{"compound": "freestanding (110)-oriented monoclinic Hf0.5Zr0.5O2 (P21/c) thin film with a thickness of 4 cation layers", "system": "alternating Hf and Zr planes, bare surfaces", "method": "LDA on r2SCAN+rVV10 geometries", "remark": "not checked against measurements", "surface formation energy (mean of both faces) [J m-2]": 1.58, "energy with respect to the bulk monoclinic (P21/c) phase [meV per cation]": 941.3, "parent-crystal ΔE vs. bulk monoclinic (P21/c) [meV per cation]": 0.3, "vacuum-level difference ΔE_vac between the two sides (absolute value) [eV]": 0.03}
{"compound": "isolated slab with 8 metal-atom layers built from bulk ferroelectric Pca21 ZrO2 in the (110) orientation", "system": "polar axis along [001], (1×2) surface cell, no adsorbates", "method": "one-shot HSE06 on r2SCAN+rVV10 orbitals and geometries", "remark": "not checked against measurements", "surface formation energy (mean of both faces) [J m-2]": 1.53, "energy with respect to the bulk monoclinic (P21/c) phase [meV per cation]": 506.4, "parent-crystal ΔE vs. bulk monoclinic (P21/c) [meV per cation]": 62.4}
{"compound": "isolated slab with 6 metal-atom layers built from bulk ferroelectric Pca21 HfO2 in the (100) orientation", "system": "clean slab at -3% equibiaxial strain, polar axis along [001]", "method": "LDA on r2SCAN+rVV10 geometries", "remark": "not checked against measurements", "surface formation energy (mean of both faces, relative to the equally strained crystal) [J m-2]": 1.97, "energy relative to the unstrained bulk monoclinic (P21/c) phase [meV per cation]": 577.2, "excess energy of the equally strained parent bulk over the zero-strain bulk monoclinic polymorph (P21/c) [meV per cation]": 89.3, "vacuum-level difference ΔE_vac between the two sides (absolute value) [eV]": 0.00}